Simulation summary

Compound & System & Method & Remark & Initial-state In 1s binding-energy shift (relative to its element's mean in the defect-free film) [eV] & Initial-state In 1s binding-energy shift (relative to the same atom without the defect) [eV] \\
\hline
InGaZnO$_{4}$ quenched into the amorphous state at 3 K ps⁻¹ & In atom (bonded to 6 O; 3.69 Å from the defect) at interstitial H (charge -1; as H on metal; nearest metals Zn at 1.7 Å, Zn at 1.9 Å, In at 2.2 Å, Ga at 2.7 Å and Ga at 3.1 Å) & DFT-r2SCAN & not checked against measurements; a learned potential made the glass; usually not the lowest form at this charge; includes a lasting rearrangement of the glass; without the cell's charged background, about 0.2 eV higher per unit of positive charge; with the core hole its sign may differ & -0.49 & 0.00 \\